First-principles data

* gas-phase reaction MoH2Cp2 + Si(OCH3)(OSiH3)3 → MoH2(CH3O)Cp + Si(OSiH3)3(cyclo[CHCHCHCHCH]), second reactant: a molecular model of a methoxy group; surface modeled: silica: transition-state theory with Eckart tunneling on ωB97M-V//ωB97X-D3(BJ) (remark: not checked against measurements) log10 P_rxn (per collision, T = 100 °C, high-pressure limit) -37.9, log10 P_rxn (per collision, T = 200 °C, high-pressure limit) -31.7, log10 P_rxn (per collision, T = 300 °C, high-pressure limit) -27.5, log10 P_rxn (per collision, T = 400 °C, high-pressure limit) -24.6
* gas-phase formation of W(CH3)4Cl2 and CH4 from W(CH3)5Cl and HCl by protonolysis: transition-state theory with Eckart tunneling on ωB97M-V//ωB97X-D3(BJ) (remark: this method missed its lab check on rates) log10 P_rxn (per collision, T = 100 °C, high-pressure limit) -11.3, log10 P_rxn (per collision, T = 200 °C, high-pressure limit) -10.0, log10 P_rxn (per collision, T = 300 °C, high-pressure limit) -9.1, log10 P_rxn (per collision, T = 400 °C, high-pressure limit) -8.5
* the gas-phase abstraction Pt(CH3)2(cod) + Br → Pt(cyclo[CH2CH2CHCHCH2CHCHCH])(CH3)2 + HBr, cod: 1,5-cyclooctadiene: transition-state theory with Eckart tunneling on ωB97M-V//ωB97X-D3(BJ) (remark: not checked against measurements) log10 P_rxn (per collision, T = 100 °C, high-pressure limit) -3.8, log10 P_rxn (per collision, T = 200 °C, high-pressure limit) -3.5, log10 P_rxn (per collision, T = 300 °C, high-pressure limit) -3.3, log10 P_rxn (per collision, T = 400 °C, high-pressure limit) -3.1
* In(C2H5)2F + Zn(C2H5)2 → In(C2H5)3 + Zn(C2H5)F (gas-phase ligand exchange): transition-state theory with Eckart tunneling on ωB97M-V//ωB97X-D3(BJ) (remark: not checked against measurements; part of the path wasn't followed, so the barrier may be higher; overstated, as the saddle lies below the reactants) log10 P_rxn (per collision, T = 100 °C, high-pressure limit) -1.6, log10 P_rxn (per collision, T = 200 °C, high-pressure limit) -1.5, log10 P_rxn (per collision, T = 300 °C, high-pressure limit) -1.9, log10 P_rxn (per collision, T = 400 °C, high-pressure limit) -2.6
* gas-phase oxidative addition NbHCp2 + NH3 → NbH2(NH2)Cp2: transition-state theory with Eckart tunneling on ωB97M-V//ωB97X-D3(BJ) (remark: this method missed its lab check on rates; needs a change of spin, so may be far slower; another path, which needs no crossing of spins, may set the rate; may be far slower at low pressure) log10 of the fraction of collisions leading to reaction at 100 °C (singlet path, high-pressure limit) -13.2, log10 of the fraction of collisions leading to reaction at 200 °C (singlet path, high-pressure limit) -11.5, log10 of the fraction of collisions leading to reaction at 300 °C (singlet path, high-pressure limit) -10.4, log10 of the fraction of collisions leading to reaction at 400 °C (singlet path, high-pressure limit) -9.5
* gas-phase protolysis Pt(CH3)3Cp + CH3C(O)OH → Pt(CH3C(O)O)(CH3)2Cp + CH4: transition-state theory with Eckart tunneling on ωB97M-V//ωB97X-D3(BJ) (remark: this method missed its lab check on rates) log10 P_rxn (per collision, T = 100 °C, high-pressure limit) -23.4, log10 P_rxn (per collision, T = 200 °C, high-pressure limit) -19.9, log10 P_rxn (per collision, T = 300 °C, high-pressure limit) -17.6, log10 P_rxn (per collision, T = 400 °C, high-pressure limit) -15.9
* Ta(CH3)3Cl2 + SiCl(CH3)3 → Ta(CH3)2Cl3 + Si(CH3)4 (gas-phase ligand exchange): transition-state theory with Eckart tunneling on ωB97M-V//ωB97X-D3(BJ) (remark: not checked against measurements) log10 P_rxn (per collision, T = 100 °C, high-pressure limit) -29.6, log10 P_rxn (per collision, T = 200 °C, high-pressure limit) -24.7, log10 P_rxn (per collision, T = 300 °C, high-pressure limit) -21.5, log10 P_rxn (per collision, T = 400 °C, high-pressure limit) -19.3
* gas-phase formation of Sn(CH3)3I and CH4 from Sn(CH3)4 and HI by protonolysis: transition-state theory with Eckart tunneling on ωB97M-V//ωB97X-D3(BJ) (remark: this method missed its lab check on rates) log10 P_rxn (per collision, T = 100 °C, high-pressure limit) -14.6, log10 P_rxn (per collision, T = 200 °C, high-pressure limit) -12.3, log10 P_rxn (per collision, T = 300 °C, high-pressure limit) -10.8, log10 P_rxn (per collision, T = 400 °C, high-pressure limit) -9.7